First-principles data

tetragonal HgMgTe2 (I-42d) by r2SCAN+rVV10 => volume 34 Å³/atom
Mn2Fe5Al (R-3m), (10-14) surface by r²SCAN => surface energy 1.9 J/m2
Ag2HgSnTeSe3 (P1) by r2SCANh => calculated band gap 0.6 eV
tetragonal GaZn2AgSe4 (I-42m) by Boltzmann equation in the hybrid HSE06 => share of the lattice thermal conductivity that is tunnelling between modes at 300 K by the Boltzmann equation in HSE06 3.00 %, ratio of the best direction's lattice thermal conductivity to the worst's at 300 K by the Boltzmann equation in HSE06 1.02, lattice thermal conductivity in its worst direction at 300 K by the Boltzmann equation in HSE06 3.54 W/(m K), mean width of the phonons, as a share of their frequency, at 300 K by the Boltzmann equation in HSE06 1.90 %, mean lattice thermal conductivity at 300 K by the Boltzmann equation in HSE06 3.60 W/(m K), mean lattice thermal conductivity in HSE06 at 300 K in grains of 20 nm 1.2 W/(m K)
tetragonal Tl3CdSr4 (I4/mmm) by PBEsol => volume 32 Å³/atom
orthorhombic NbCsB2O6 (Pmn2_1) by MPB, on r2SCAN with the gap of HSE06 => least pitch of two waveguides at 450 nm 1085 nm
orthorhombic MnK2Se2 (Ibam), temperature: 300, mass of: K, mass: 87.6 by Boltzmann equation in r2SCAN+rVV10, with K's mass set to 87.6 (remark: without scattering by spins) => mean lattice thermal conductivity at 300 K by the Boltzmann equation in r2SCAN, with one element's mass changed 1.17 W/(m K), lattice thermal conductivity in its best direction at 300 K by the Boltzmann equation in r2SCAN, with one element's mass changed 1.74 W/(m K), lattice thermal conductivity in its worst direction at 300 K by the Boltzmann equation in r2SCAN, with one element's mass changed 0.75 W/(m K), ratio of the best direction's lattice thermal conductivity to the worst's at 300 K by the Boltzmann equation in r2SCAN, with one element's mass changed 2.32, mean lattice thermal conductivity with one isotope of each element at 300 K by the Boltzmann equation in r2SCAN, with one element's mass changed 1.17 W/(m K), lattice thermal conductivity along a at 300 K by the Boltzmann equation in r2SCAN, with one element's mass changed 1.02 W/(m K)
orthorhombic Fe2BaOS2 (Pmmn) by r²SCAN => bulk modulus 55 GPa
HgZn3Te4 (Pmn21) by r²SCAN => lattice thermal conductivity along a at 300 K by the Boltzmann equation in r2SCAN 2.54 W/(m K), lattice thermal conductivity along b at 300 K by the Boltzmann equation in r2SCAN 2.13 W/(m K), lattice thermal conductivity along c at 300 K by the Boltzmann equation in r2SCAN 2.95 W/(m K), free path beyond which half of the heat is carried at 300 K by the Boltzmann equation in r2SCAN 103.8 nm, mean lattice thermal conductivity with one isotope of each element at 300 K by the Boltzmann equation in r2SCAN 2.57 W/(m K), share of the heat-carrying phonons' scattering that is by four-phonon collisions at 300 K by the Boltzmann equation in r2SCAN 20.1 %
MgCdTeSe (R3m) by DD-RSH-CAM with spin-orbit coupling => calculated excess of the least direct gap over the band gap by DD-RSH-CAM 0.00 eV
tetragonal GaZnAgS3 (I-42d), temperature: 300 by r²SCAN => lattice thermal conductivity along c at 300 K by the Boltzmann equation in r2SCAN 2.06 W/(m K)
cubic AlAcO3 (Pm-3m) by HSE06 => net moment 0.0 μB/atom
orthorhombic ScYSe3 (Pnma) by r2SCAN+rVV10 => net moment 0.0 μB/atom
tetragonal SnPd4 (I4/m) by r²SCAN => resistivity at 300 K of a square wire 8 nm wide in r2SCAN 18.4 μΩ cm
cubic Al5Gd3O12 (Ia-3d) by HSE06 => calculated least direct gap 5.99 eV, calculated band gap with spin-orbit coupling 5.97 eV; vs experiment: optical gap 5.87 eV (garnet, UV/vis absorption)
chalcopyrite LiInTe2 (I-42d) by r2SCAN+rVV10 => lowest optical vibration at Γ 43 cm⁻¹, highest vibration at Γ, with the longitudinal shift 334 cm⁻¹, mean frequency of the polar vibrations 104 cm⁻¹
chalcopyrite CuBSe2 (I-42d) by r2SCANh => static permittivity 9
hexagonal Ti2GeN (P6_3/mmc) by r2SCAN, from the Fermi surface => mean plasma frequency 5.18 eV
orthorhombic Cu4Y3Si4 (Immm) by r²SCAN => plasma energy in r2SCAN 3.15 eV, resistivity at 300 K of a square wire 8 nm wide in r2SCAN 31.5 μΩ cm, phonon-limited resistivity at 77 K by Ziman's formula in r2SCAN 2.69 μΩ cm, Drude lifetime of the electrons at 300 K in r2SCAN 24.8 fs, rise of the phonon-limited resistivity with temperature at 300 K in r2SCAN 0.379 % per K, ratio of the highest to the lowest resistivity by direction 2.55
YAlO3 (Pnma), temperature: 300 by Boltzmann equation in the hybrid HSE06 => mean lattice thermal conductivity at 300 K by the Boltzmann equation in HSE06 10.97 W/(m K), lattice thermal conductivity in its worst direction at 300 K by the Boltzmann equation in HSE06 9.55 W/(m K), ratio of the best direction's lattice thermal conductivity to the worst's at 300 K by the Boltzmann equation in HSE06 1.25, mean width of the phonons, as a share of their frequency, at 300 K by the Boltzmann equation in HSE06 1.58 %, share of the lattice thermal conductivity that is tunnelling between modes at 300 K by the Boltzmann equation in HSE06 5.54 %; vs experiment: thermal conductivity 11 W/(m K) (orthorhombic)
SrCa2Ir (Pnma) by r²SCAN => shear modulus 17 GPa, Young's modulus 44 GPa
rhombohedral Zr2B (R-3m) by r²SCAN => density 6.28 g/cm³, energy above competing phases 32 meV/atom, cohesive energy 6.36 eV/atom, states at Fermi level 0.53 per eV per atom
trigonal BaBAsO5(01-12) (P3_121) by r²SCAN => surface energy 0.7 J/m2
orthorhombic Sc2TeS2(010) (Immm) by r²SCAN => surface energy 0.4 J/m2